Simulation summary

Within DFT-HSE06, spinel magnesium gallate is found to have a volumetric mass density of 5.222 g cm⁻³, an average nearest-neighbor distance of 1.976 Å, a lattice parameter along the a axis of 8.337 Å and an average distance from Ga to its 6 nearest neighbors of 1.994 Å. When it is measured, the density is 5.298 g/cm³ (spinel, X-ray density) and a = 8.286 Å (spinel, single crystal).